{"formula": "shorted Ir(110)/t-ZrO2(100) (P42/nmc)/Ir(110) capacitor", "case": "8 cation planes thick, clamped to the polar phase's lattice, pseudocubic indices, fourfold axis in the plane along the polar phase's long axis, fcc Ir strained to fit the film, abrupt single-domain model", "xc": "PBEsol on r2SCAN+rVV10 geometries", "remark": "not checked against measurements", "out-of-plane electric field in the film (magnitude) [MV/cm]": 0.4}
{"formula": "orthorhombic molybdenum mononitride (MoN)", "sg": "Pnma", "case": "O_{i} defect, most stable site, O takes a site of N and pushes that atom out, O next to 6 Mo and 4 N, host N displaced off the lattice sites", "xc": "r²SCAN", "vibrational energy ħω of O in the fixed host (lowest of three modes) [meV]": 37, "vibrational energy ħω of O in the fixed host (middle of three modes) [meV]": 46, "vibrational energy ħω of O in the fixed host (highest of three modes) [meV]": 53}
{"formula": "ordered Hf0.5Zr0.5O2", "sg": "Pc", "case": "(Sr_{Hf} + Ta_{Hf}) complex, an ordered alloy, in its lowest form at each charge", "xc": "DD-r2SCAN", "remark": "the supercell may bias an open shell's anisotropy; not checked against measurements", "slope of the formation energy with tensile biaxial strain in the (001) plane (charge -2, Fermi level at the valence band top) [meV/%]": -231, "slope of the formation energy with tensile strain under uniaxial stress along [100] (charge -2, Fermi level at the valence band top) [meV/%]": -17}
{"formula": "(0001) surface of β-Si3N4 bearing 6.0 NH2 and 6.0 NH per nm², with 4.0 NH2 per nm² replaced by F", "case": "one impact of a neutral 25 eV Ar atom, incident along the normal, aimed at a point 0.1 Å from the highest Si atom, on a line that passes 0.54 Å from H 0.8 Å above the top and 0.95 Å from N at the top, slab at 0 K, at the moment of the greatest force on the projectile", "xc": "r²SCAN", "remark": "not checked against measurements; one trajectory, not a mean", "potential energy (relative to the slab at rest and the projectile far away) [eV]": 14.95}